Crystal & Symmetry & System & Method & Remark & Result \\
\hline
indium monophosphide & - & substitutional C impurity at the P site complexed with a substitutional Sn impurity at the In site, charge 0, C3v symmetry, local vibrational mode: the 2nd highest of 2, 2-fold degenerate & r2SCAN meta-GGA & - & change in harmonic wavenumber when the defect's carbon-12 atom is replaced by carbon-13 -18.7 1/cm \\
wurtzite GaN & P63mc & Si on Ga's site next to interstitial F, charge 0, Cs symmetry, local vibrational mode: the 6th highest of 10 found about its light atoms, shared by the defect's F and Si, in a phonon gap & r2SCAN meta-GGA & its lab check passed, but had no case like this; further local modes may be missing & ²⁸Si→³⁰Si isotope shift of the harmonic frequency for the defect's Si atom -2.7 1/cm \\
4H-carborundum & P6$_{3}$mc, no. 186 & substitutional S impurity at the Si site, 4H polytype, charge +2, C3v symmetry, local vibrational mode: the 2nd highest of 3, mostly of atoms other than the defect's S, 2-fold degenerate, in a phonon gap & r2SCAN meta-GGA & its lab check passed, but had no case like this & harmonic isotope shift for ³²S → ³⁴S at the S atom of the defect -1.6 1/cm \\